Within SCAN, Ag3Cu3Sn2 (space group R3m) is found to have a calculated Eg of 0.00 eV.
Within DFT-LDA, Ir2Te (space group P63/mmc) (remark: doubtful: it includes the strain energy of another functional's geometry) is found to have a heat of formation of 0.34 eV per atom.
Within DFT (PBEsol), Lu2OSn (space group P4/nmm) (+3% uniaxial strain along [110]) is found to have a near-Fermi-level density of states (DOS, window half-width ≈ 0.2 eV) of 0.165 states/eV per atom, an energy relative to the unstrained structure of 10.41 meV per atom and a σ (uniaxial, tension positive) of 5.537 GPa.
Within r2SCAN+D3(BJ), C32H16O6 (space group P21/c) (remark: without LO-TO splitting) is found to have an ω_max(Γ) of 3215 1/cm.
In the lab, SnSe2 (CdI2 type (C6), P-3m1) shows a smallest direct gap of 1.62 eV (direct transition, optical absorption). Within r2SCAN+rVV10, SnSe2 (tin(IV) selenide) (space group R-3m) is found to have a calculated minimum direct energy gap of 0.777 eV.
Within BLYP, Ba4BiO6 (space group R-3c) (+2.4% biaxial strain in the (10-10) plane) is found to have a near-Fermi-level density of states (DOS, window half-width ≈ 0.4 eV) of 0.236 states/eV per atom.
Within PET-OMAD-S (machine-learned potential), BeZnGe2N4 (space group I-42m) is found to have a mean atomic volume of 10.1 Å³/atom.
NiTe2 (nickel ditelluride) (space group P63/mmc) was studied in HSE06 hybrid DFT (remark: doubtful: it includes the strain energy of another functional's geometry), where its energy relative to the R-3m phase equals 95.18 meV per atom.
AlCo4Mn3 (space group Cmmm) (+0.75% biaxial strain in the (001) plane) was studied in GAM, where its net magnetization equals 1.71 μB/atom.
Within DFT-LDA, Ge2Mn (space group I4/mcm) (remark: doubtful) is found to have a mean atomic volume of 13.4 Å³/atom.
Within DFT (PBEsol), Ge2HgMgP4 (space group I-4) (+1.2% uniaxial strain along [001]) is found to have an absorption edge at α = 10 μm⁻¹ of 1.775 eV, an optical reflectance for 589 nm light of 45.60 %, a refractive index n (λ = 589 nm) of 4.476, an extinction coefficient k at 589 nm of 1.711, a refractive index n (λ = 193 nm) of 1.449 and an extinction coefficient k at 193 nm of 2.415.
AgAl4Cu2 (space group R-3m) was studied in mBEEF, where its near-Fermi-level density of states (DOS, window half-width ≈ 0.2 eV) equals 0.335 states/eV per atom.
Within HSE06 hybrid DFT, Cl6CsK4Rb (space group C2/m) is found to have a calculated Eg of 6.27 eV.
MgBi2O6 (space group P42/mnm) (+3% uniaxial strain along [110], other dimensions held) was studied in r2SCAN meta-GGA, where its mean nearest-neighbor separation equals 2.100 angstrom, its shortest center-to-vertex distance in the O coordination polyhedron equals 2.076 angstrom and its maximum first-shell bond length around oxygen equals 2.164 angstrom.
Within PET-OMat-S (machine-learned potential), CLaRu2Si2Y (space group Cm) is found to have a mean atomic volume of 17.9 Å³/atom.
BeCaHSb (space group P3m1) was studied in DFT (PBEsol), where its heat of formation equals -0.59 eV per atom.
Ti6RhCu (space group Pmmm) was studied in r2SCAN meta-GGA, where its near-Fermi-level density of states (DOS, window half-width ≈ 0.4 eV) equals 1.085 states/eV per atom and its energy per atom referenced to the I4/mmm atomic arrangement equals 11.74 meV per atom.
Within r2SCAN meta-GGA, CaMn2NP (space group Cmcm) is found to have a calculated Eg of 0.00 eV.
Within r2SCAN meta-GGA, GeSe2Sn (space group R-3m) is found to have a heat of formation of -0.26 eV per atom.
Within DFT (PBEsol), Cd2Ga3Zn3 (space group R32) is found to have a mean atomic volume of 17.5 Å³/atom.
Within BEEF-vdW, NbScZr6 (space group P-6m2) is found to have a heat of formation of 0.05 eV per atom.
Al2BN2P (space group P3m1) was studied in DFT (PBEsol), where its heat of formation equals -0.72 eV per atom.
Within SCAN, MoNbW (space group Cmme) (at 16 GPa) is found to have a near-Fermi-level density of states (DOS, window half-width ≈ 0.2 eV) of 0.450 states/eV per atom.
Within DD-RSH-CAM, C6H14N4O4Te2 (space group P-1) (at 1 GPa) is found to have a calculated Eg of 3.79 eV.
Within HSE06 hybrid DFT, BeHg3Se2Te2 (space group Pmm2) is found to have a calculated minimum direct energy gap of 0.261 eV.
Within r2SCAN meta-GGA, Sc2B3N5 (space group I-4m2) (remark: doubtful) is found to have a direction-averaged hole mass mh (harmonic mean) of 1.123 m0.
Within DFT (PBEsol), AgAuIn5Ni5 (space group Cm) is found to have a mean atomic volume of 17.3 Å³/atom.
Within PET-OMat-S (machine-learned potential), LiTcO4 (space group Cmcm) is found to have a G_VRH of 14.79 GPa, a Hill-averaged Young's modulus of 35.58 GPa, a ν_VRH of 0.203, an isotropic aggregate VP of 3.455 km/s, a transverse elastic wave velocity in the polycrystal of 2.109 km/s and a Debye temperature from elastic wave velocities of 287.3 K.
OSbYZn (space group P4/nmm) was studied in r2SCAN meta-GGA, where its lattice parameter along the a axis equals 4.069 angstrom, its cell length c equals 9.442 angstrom, its mass density equals 6.203 g/cm3 and its mean nearest-neighbor separation equals 2.489 angstrom.
In the lab, unstrained MnS (NaCl type, Fm-3m) shows a Debye temperature of 420 K (from elastic constants). In the lab, unstrained MnS (α, Fm-3m) shows an ordered moment of 5 μB (for Mn, low temperature, neutron diffraction). Within DFT (PBEsol), MnS (manganese(II) sulfide) (space group P42/mnm) (on the lattice of CdS) is found to have an elastic stiffness constant C44 of 16.54 GPa, a maximum local spin moment of 4.416 μB, a ν_VRH of 0.271, an isotropic aggregate VP of 4.435 km/s, a transverse elastic wave velocity in the polycrystal of 2.487 km/s and a Debye temperature from elastic wave velocities of 277.6 K.
Within r2SCAN+rVV10, Fe2NS3 (space group Pm) is found to have a near-Fermi-level density of states (DOS, window half-width ≈ 0.4 eV) of 0.213 states/eV per atom, a near-EF spin polarization of -13.67 % and a maximum local spin moment of 1.096 μB.
In experiments on unstrained SiC (phase not stated), the hole mass is 1 m_e (mean value). 33R-silicon carbide (space group R3m) (+2.4% biaxial strain in the (10-10) plane, other dimensions held) was studied in DFT (PBEsol), where its direction-averaged hole mass mh (harmonic mean) equals 0.650 m0, its energy relative to the unstrained structure equals 20.32 meV per atom and its average in-plane stress (tensile positive) equals 12.55 GPa.